Calculated properties

With r²SCAN, we obtain for trigonal Co2Mn (space group #164) a rms displacement along one axis at 0 K (Mn) of 0.039 Å and a rms displacement along one axis at 0 K (Co) of 0.039 Å. With r2SCAN+U and HSE06, we obtain for rhombohedral Fe3Ni2O24P6Te (space group #146) a highest polar longitudinal frequency of 1284 cm-1. Calculations on orthorhombic Bi2MoO6 with r²SCAN yield a spontaneous polarisation of 82.9 μC/cm², a switching barrier upper bound of 56.4 meV/atom, a polar well depth upper bound of 56.4 meV/atom, an ideal switching field upper bound of 12.5 MV/cm and a non-polar reference's energy above the crystal of 56.4 meV/atom. Calculations on monoclinic CoO5RuSr (space group #15) with r2SCAN+U and HSE06 yield a highest polar longitudinal frequency of 784 cm-1. Calculations on η-carbide CNi6W6 with r²SCAN yield a plasma energy of 2.3 eV, a root mean square Fermi speed of 0.17 ×10⁶ m/s, a coupling weighted logarithmic mean phonon energy of 20 meV, a coupling weighted root mean square phonon energy of 25 meV, a lambda times mean square phonon energy of 200 meV² and a phonon energy below which half of lambda lies of 18 meV. Calculations on hexagonal H3Pu (space group #194) with r²SCAN (remark: has imaginary modes) yield a most imaginary phonon frequency of -150 cm-1, a highest phonon frequency of 1409 cm-1 and a highest longitudinal phonon frequency at gamma of 1409 cm-1. With r²SCAN, we obtain for monoclinic BaCl2·2H2O (space group #14) a highest phonon frequency of 3654 cm-1, a highest longitudinal phonon frequency at gamma of 3654 cm-1, a mean phonon frequency of 856 cm-1, a Debye temperature of the mean phonon frequency of 1641 K, a widest phonon gap of 1747 cm-1 and a zero point energy of 159.1 meV/atom. With r2SCAN+rVV10 and r2SCAN, we obtain for rhombohedral BiScTe3 (space group #160) an electron Frohlich coupling of 1.31, an electron polaron binding of 21 meV, an electron polaron mass of 1.5 m_e, a hole Frohlich coupling of 0.868, a hole polaron binding of 14 meV and a hole polaron mass of 0.62 m_e.